Simulation summary

We ran DFT-LDA on the (111) surface of AuCu3-type lanthanum tristannide (13.7 Å slab) (remark: doubtful: it includes the strain energy of another functional's geometry) and found that its specific surface energy is 0.72 J m⁻².
We ran HSE06@PBE on ordered Al0.5In0.5B3N4 [Cm] and found that its calculated band gap is 3.35 eV.